Simulation summary

Formula & Space group & Theory & Result \\
\hline
Mn$_{2}$Fe$_{4}$Ga$_{2}$C & P4/mmm, No. 123 & DFT (r2SCAN) & local magnetic moment on Mn 2.96 μ_B; local magnetic moment on Ga -0.14 μ_B; local magnetic moment on C -0.22 μ_B \\
Rb$_{2}$NaEuCl$_{6}$ & Fm$\bar{3}$m, No. 225 & r²SCAN+rVV10 & local magnetic moment on Eu 6.10 μ_B; local magnetic moment on Cl -0.03 μ_B \\
C$_{26}$H$_{28}$CoN$_{4}$O$_{12}$ & P$\bar{1}$, No. 2 & r²SCAN+rVV10 & local magnetic moment on Co 2.59 μ_B \\
GdScCCl$_{2}$ & P3m1, No. 156 & r²SCAN+rVV10 & local magnetic moment on Gd 6.93 μ_B; local magnetic moment on C -0.09 μ_B \\
Ag1 Cu1 F6 Hg1 & P4$_{2}$nm, #102 & DFT (r2SCAN) & local magnetic moment on Ag 0.27 μ_B; local magnetic moment on Cu 1.06 μ_B \\
ScRuRhSb & F$\bar{4}$3m, No. 216 & DFT (r2SCAN) & local magnetic moment on Sc -0.05 μ_B; local magnetic moment on Ru 0.61 μ_B; local magnetic moment on Rh 0.46 μ_B; local magnetic moment on Sb 0.03 μ_B \\
La$_{4}$CuZnRh$_{2}$O$_{12}$ & P$\bar{1}$, No. 2 & DFT (r2SCAN) & local magnetic moment on Cu 0.77 μ_B \\
LaEuAl$_{3}$O$_{7}$ & P2$_{1}$, No. 4 & DFT (r2SCAN) & local magnetic moment on Eu 6.74 μ_B \\
MnIn$_{5}$I$_{7}$ & Cm, No. 8 & r²SCAN+U+rVV10 & local magnetic moment on Mn 4.51 μ_B \\
BaLaMnSnO$_{6}$ & Cm, No. 8 & r²SCAN+U & local magnetic moment on Mn 3.36 μ_B \\
Tl$_{2}$SrNpF$_{8}$ & Pmmm, No. 47 & DFT (r2SCAN) & local magnetic moment on Np 2.61 μ_B \\
CrOF & Cmcm, No. 63 & r²SCAN+U+rVV10 & local magnetic moment on Cr 2.44 μ_B; local magnetic moment on F 0.04 μ_B \\